Calculated properties

clean AlN(000-1)-2×2 with Al adatoms, reaction N2H4(g) → N2H3* + H* (dissociative adsorption; N2H3 goes to the Al adatom and H to the N rest atom) at an adatom and the nearest rest atom (bare Al and bare N), 1.00 nm² cell / r2SCAN+rVV10 / zero-point correction to the activation barrier (from the adsorbed state): -0.16 eV / zero-point correction to the transition-state energy (relative to the separated reactants): -0.06 eV / zero-point correction to the adsorption energy before reaction: 0.09 eV / zero-point correction to the reaction energy (from the separated reactants to the product): 0.02 eV
rutile TiO2 in P42/mnm, point defect Mo(Ti), charge -1, spin 3/2, about D2h symmetry, nucleus: O with 2 Ti at 1.91 Å and 1 Mo at 2.05 Å, 2.05 Å from the atom with the most spin, mean of 2 alike / hybrid DFT (HSE06) / isotropic ¹⁷O hyperfine coupling a: 4.13 MHz / axial ¹⁷O hyperfine coupling b (A∥ = a + 2b): -0.72 MHz / quadrupole coupling eQVzz/h of ¹⁷O: -1.60 MHz / field-gradient asymmetry η: 0.83 / net spin on the atom (in its Voronoi cell): 0.050 electrons / net s spin on the atom (in its PAW sphere): -0.002 electrons